gaseous MnO3 (name: manganese trioxide) was studied in PBE0-D3(BJ)//ωB97X-D3(BJ) (remark: the double hybrid and the other functionals disagree), where its ionization energy without geometry relaxation equals 12.31 eV.
Within B2GP-PLYP-D3(BJ)//ωB97X-D3(BJ), gaseous SMe (name: methanethiyl radical) (remark: not checked against measurements) is found to have an ionization energy without geometry relaxation of 9.19 eV, an EA_v of 1.68 eV and a vertical electron detachment energy of the anion of 1.76 eV.
gaseous TeF6 (name: tellurium hexafluoride) was studied in ωB97M-V//ωB97X-D3(BJ) (remark: not checked against measurements; probably too low, as the hole spreads too widely), where its ionization energy without geometry relaxation equals 15.71 eV.
Within ωB97M-V//ωB97X-D3(BJ), gaseous BMeEt (name: ethyl(methyl)boron) (remark: not checked against measurements) is found to have an ionization energy without geometry relaxation of 7.05 eV, an EA_adiab of 0.16 eV and a vertical electron detachment energy of the anion of 0.38 eV.
Within PBE0-D3(BJ)//ωB97X-D3(BJ), gaseous Fe(C4H6)(CO) (name: (butadiene)(carbonyl)iron) (remark: not checked against measurements) is found to have an ionization energy without geometry relaxation of 7.09 eV, an AIE of 6.56 eV, an EA_v of 0.45 eV and a vertical electron detachment energy of the anion of 1.63 eV.
gaseous Ni(dmap)2 (name: bis(1-dimethylamino-2-propoxo)nickel) was studied in PBE0-D3(BJ)//ωB97X-D3(BJ) (remark: not checked against measurements), where its ionization energy without geometry relaxation equals 6.30 eV, its AIE equals 6.07 eV, its EA_adiab equals 0.17 eV and its vertical electron detachment energy of the anion equals 0.49 eV.
gaseous MoF5Cl (name: chloropentafluoromolybdenum) was studied in CCSD(T)//ωB97X-D3(BJ) (remark: not checked against measurements), where its ionization energy without geometry relaxation equals 12.81 eV and its AIE equals 11.52 eV.
Within PBE0-D3(BJ)//ωB97X-D3(BJ), gaseous Sb(NMe2)3 (name: tris(dimethylamido)antimony) (remark: not checked against measurements) is found to have an ionization energy without geometry relaxation of 7.20 eV and an AIE of 6.94 eV.